According to HSE06@PBE, a sheet of CdCl2 (R-3m) (3 layers) has a conduction band minimum below the vacuum level of 4.01 eV.
At the DFT-PBE level, lutetium-site mercury in rhombohedral LuAl3O6 (R3) (substituted fraction x = 1/4) shows a cell spin magnetic moment of 0.999 Bohr magnetons and a maximum site-projected spin moment of 0.123 Bohr magnetons.
According to DFT-PBE, monoclinic NaLi2N3C3O3 (Cm) has a density ρ of 1.789 g/cm^3, a mean NN distance of 1.458 Å, a cell parameter a of 6.050 Å, a b of 10.22 Å, a lattice constant c of 5.141 Å and a β (conventional cell) of 108.0 deg.
At the DFT (LDA) level, a neutral Ti vacancy (next to 2 Ir, 4 Ni and 5 Si) in Ti4IrNi3Si4 (Pm) (24-atom cell) shows a D(E) averaged from about 0.4 eV below to about 0.4 eV above E_F of 0.710 states/eV per atom.
At the DFT-PBEsol level, a (100)-oriented slab of PdNi5 (approx. thickness: 8 Å, orientation: {110} (parent cubic basis)) shows an E_vac − E_F of 4.66 eV.
According to SCAN, zeta′-Au5Sn (remark: doubtful) has a D(E) averaged from about 0.4 eV below to about 0.4 eV above E_F of 0.252 states/eV per atom.
At the DFT (LDA) level, Cd2HfZrO6 (R3) (remark: doubtful: it includes the strain energy of another functional's geometry) shows a mixing energy relative to CdZrO3 and CdHfO3 in the R32 structure of -0.061 meV per atom.
According to DFT-PBEsol, MnHgSSe (P3m1) has a maximum site-projected spin moment of 4.034 Bohr magnetons.